DFT results

r2SCAN+rVV10 predicts that Al substituting for Cd in Cd2SnBr6 (space group C2/m) (1 in 8) (remark: doubtful: it includes the strain energy of another functional's geometry) has a substitution energy of 1.3 eV.
r2SCAN predicts that Se substituting for Te (site 1 of 2) in Sc4SbTe3 (space group C2/m) (1 in 18) has a substitution energy of -0.7 eV.
r2SCAN gives In substituting for Fe in Fe2Al3Si (space group Fd-3m) (1 in 8) (remark: doubtful) a substitution energy of 3.2 eV.
PBEsol predicts that a P dopant on a Si site (P_Si) (site 10 of 10) in SnSi₁₀C (space group Pm) (substituted fraction x = 1/40) has a substitution energy of -0.2 eV.
PET-OMat-S (machine-learned potential) predicts that a P dopant on a N site (P_N) in Ti₂RhN (space group R3̄m) (substituted fraction x = 1/7) has a substitution energy of 3.4 eV.
PET-OMat-S (machine-learned potential) gives a Cr dopant on an Al site (Cr_Al) in τ-MnAl (space group P4/mmm) (substituted fraction x = 1/16) a substitution energy of 1.1 eV.
PET-OMat-S (machine-learned potential) gives a Sn dopant on an As site (Sn_As) (site 2 of 2) in ordered InAs₀.₇₅Sb₀.₂₅ (space group P4̄m2) (substituted fraction x = 1/12) a substitution energy of 1.0 eV.
r2SCAN+rVV10 predicts that Y substituting for Zr in BaZrO3 (space group I4/mcm) (1 in 8) has a substitution energy of 3.3 eV.
HSE06 predicts that a Te dopant on an As site (Te_As) (next to 1 Ga and 3 In) in In₂GaAlAs₄ (space group Pm) (substituted fraction x = 1/16) has a substitution energy of 0.9 eV.
rev-vdW-DF2 gives a Ru dopant on a Ni site (Ru_Ni) in O1-NiO₂ (space group P3̄m1) (substituted fraction x = 1/9) a substitution energy of 0.1 eV.
MACE-MPA-0 (machine-learned potential) predicts that a Li dopant on a Mg site (Li_Mg) in Ba₃Mg₂Al₇ (space group C2/m) (substituted fraction x = 1/6) has a substitution energy of -0.1 eV.
PBEsol gives Co substituting for Ni in Pd2Ni2GeSi (space group P4mm) (1 in 8) a substitution energy of 0.1 eV.